Compound & Case & Theory & Remark & Shortest Co-W bond length between adsorbate and surface [Å] & Shortest C-W bond length between adsorbate and surface [Å] & Shortest H-W bond length between adsorbate and surface [Å] & Largest Co-C bond length change, adsorbed minus free molecule [Å] & Maximum change in C–C bond length upon adsorption [Å] & Largest C-H bond length change, adsorbed minus free molecule [Å] \\
\hline
CoCp2 adsorbed on bare W(110) & associative (non-dissociative) adsorption at 0.88 nm⁻² & r2SCAN+rVV10 & partly dissociated, with a bond stretched by over 18% & 2.56 & 2.18 & 1.98 & 1.464 & 0.130 & 0.112 \\